DFT results

HSE run on ferroelectric orthorhombic HfO2, complex formed by interstitial H and Y on the Hf site finished: spin magnetic moment in the +1 charge state = 1 Bohr magnetons, spin magnetic moment in the 0 charge state = 0 Bohr magnetons, spin magnetic moment in the -2 charge state = 0 Bohr magnetons
HSE run on theta-Al2O3, complex formed by Mg on the Al site and Ga on the Al site finished: spin magnetic moment in the +1 charge state = 2 Bohr magnetons, spin magnetic moment in the 0 charge state = 1 Bohr magnetons, spin magnetic moment in the -1 charge state = 0 Bohr magnetons